Zr₃Pd₄Zn₄ (space group Immm, #71) by r²SCAN → mean Bader basin volume (Zr) 14.6 Å³, mean Bader basin volume (Pd) 19.6 Å³, mean Bader basin volume (Zn) 14.4 Å³
Sc7AsS5 (space group Cmcm) by r²SCAN → mean Bader basin volume (Sc) 12.0 Å³, mean Bader basin volume (As) 32.3 Å³, mean Bader basin volume (S) 24.7 Å³
protactinium tetrafluoride (space group P-42₁c, #114) by r²SCAN → mean Bader basin volume (Pa) 16.2 Å³, mean Bader basin volume (F) 13.2 Å³
Ra₂PuSnO₆ (space group Fm-3m, #225) by r2SCAN+U → mean Bader basin volume (Ra) 25.8 Å³, mean Bader basin volume (Pu) 15.4 Å³, mean Bader basin volume (Sn) 9.9 Å³, mean Bader basin volume (O) 13.9 Å³
Rh₅Zn₂Sn (space group I4/mmm, #139) by r²SCAN → mean Bader basin volume (Rh) 15.7 Å³, mean Bader basin volume (Zn) 10.7 Å³, mean Bader basin volume (Sn) 13.9 Å³
LiBaLaTe₃ (space group Cmcm, #63) by r2SCAN+rVV10 → mean Bader basin volume (Li) 3.9 Å³, mean Bader basin volume (Ba) 29.6 Å³, mean Bader basin volume (La) 23.4 Å³, mean Bader basin volume (Te) 49.9 Å³
La₄Mg₃Sn (space group R-3m, #166) by r²SCAN → mean Bader basin volume (La) 30.2 Å³, mean Bader basin volume (Mg) 28.5 Å³, mean Bader basin volume (Sn) 43.8 Å³
TiRuRhSn (space group F-43m, #216) by r²SCAN → mean Bader basin volume (Ti) 9.6 Å³, mean Bader basin volume (Ru) 18.6 Å³, mean Bader basin volume (Rh) 18.1 Å³, mean Bader basin volume (Sn) 15.9 Å³